First-principles data

- F⁻-assisted Si–O hydrolysis step in the aqueous etching of SiO2 (modeled by the Si(OSiH3)3-OH cluster), 3 further explicit waters, etchant at 1 mol/L, associative path: LC-ωPBE-D3(BJ)/SMD//B3LYP-D4 (remark: this method missed its lab check; the change with temperature is unreliable) decadic logarithm of the Eyring–Polanyi rate per bond in s⁻¹ at 80 °C with etchant at 1 mol dm⁻³ 0.2
- Zr-O bond-breaking step in the wet etch of Zr(OH)3-OSi(OH)3 (cluster model of Zr silicate) by aqueous HF with H3O⁺, 3 further explicit waters, etchant at 1 mol/L, its parts already together, a path on which the metal first binds the new group: ωB97M-V/C-PCM//B3LYP-D4 (remark: this method missed its lab check; the change with temperature is unreliable; the metal has fewer neighbors than in many solids, so may react far more easily than its film; the metal may hold too few waters; ωB97M-V's barriers on metals are below measured ones; forms with a further bridge, which can be much lower, were left out) log10 of the pseudo-first-order Eyring rate constant per bond in s⁻¹ at 80 °C and 1 mol/L preassociated etchant 3.1
- the aqueous cleavage of the Si-H bond of Si(SiH3)2(OH)-H (a cluster model of silicon) by F⁻ with NH4⁺, 3 further explicit waters, etchant at 1 mol/L, its parts already together, associative path: ωB97M-V/C-PCM//B3LYP-D4 (remark: this method missed its lab check; the change with temperature is unreliable) log10 of the pseudo-first-order Eyring rate constant per bond in s⁻¹ at 80 °C and 1 mol/L preassociated etchant 1.5
- aqueous cleavage of the In-O bond of In(OH)2(H2O)-OZn(OH)(H2O)2 (a cluster model of an oxide of In, Ga, Zn or Sn, such as IGZO or ITO) by F⁻, 3 further explicit waters, etchant at 1 mol/L, a path on which the metal first binds the new group: r2SCAN-D4/SMD//B3LYP-D4 (remark: this method missed its lab check; the change with temperature is unreliable; the metal has fewer neighbors than in many solids, so may react far more easily than its film; the metal may hold too few waters; ωB97M-V's barriers on metals are below measured ones; forms with a further bridge, which can be much lower, were left out) decadic logarithm of the Eyring–Polanyi rate per bond in s⁻¹ at 80 °C with etchant at 1 mol dm⁻³ 7.9
- the aqueous cleavage of the Si-O bond of SiF3-OSiH3 (a cluster model of SiO2) by H2O2 (keeping its O-O bond), 3 further explicit waters, etchant at 1 mol/L, associative path: DLPNO-CCSD(T)/CBS//B3LYP-D4 plus ωB97M-V/SMD solvation (remark: this method missed its lab check; the change with temperature is unreliable) decadic logarithm of the Eyring–Polanyi rate per bond in s⁻¹ at 80 °C with etchant at 1 mol dm⁻³ 0.1